Computed values

* α-cristobalite SiO2(101) with 4.9 single silanols per nm², O atom (in Cl3HfMgO; bonded to Hf and Mg) of the adsorbed product of the step Mg-O-H* + HfCl4 → Mg-O-HfCl3* + HCl (earlier: MgCp2 binds at O-H and loses Cp as CpH, then H2O replaces the grafted group's Cp with OH, releasing CpH), coverage 0.61 per nm²: r2SCAN+rVV10 (remark: the product may have lower forms) bond distance R(O–Hf) 1.82 Å, bond distance R(O–Mg) 1.90 Å, vertical offset Δz from the highest non-H atom of the pre-adsorption surface 1.8 Å